First-principles data

Co2PI (P-6m2) was studied in PET-OMat-S (machine-learned potential), where its lowest zone-center optical phonon frequency (negative if imaginary) equals 67.45 cm^-1. Within DFT (r2SCAN), B3 beryllium monosulfide (-3% uniaxial strain parallel to [001]) is found to have a lowest zone-center optical phonon frequency (negative if imaginary) of 572.0 cm^-1, a mean electronic dielectric constant ε∞ of 4.966, a long-wavelength refractive index n∞ averaged over polarisation directions of 2.228 and a ne − no of -0.025. Within GFN1-xTB (tight binding), zinc blende carborundum (-0.5% (111) biaxial strain) is found to have a lowest zone-center optical phonon frequency (negative if imaginary) of 691.3 cm^-1. Within DFT (LDA), TiSi2C3 (I-4m2) is found to have a lowest zone-center optical phonon frequency (negative if imaginary) of 212.2 cm^-1. Within DFT-PBEsol, Ga3As2Sb (Imm2) (-1% biaxial strain in the (100) plane) is found to have a lowest zone-center optical phonon frequency (negative if imaginary) of 57.73 cm^-1. hcp Mg (P63/mmc) (+2.25% uniaxial strain along [11-20]) was studied in DFT-PBEsol, where its lowest zone-center optical phonon frequency (negative if imaginary) equals 122.5 cm^-1. Within PET-MAD-S 1.6 (machine-learned potential), GaAlBN3 (P3m1) (at 7.5 GPa) is found to have a lowest zone-center optical phonon frequency (negative if imaginary) of 148.3 cm^-1. fluorite-type CoSi2 (Fm-3m) (-0.5% biaxial strain in the (111) plane) was studied in DFT (LDA), where its lowest zone-center optical phonon frequency (negative if imaginary) equals 349.5 cm^-1.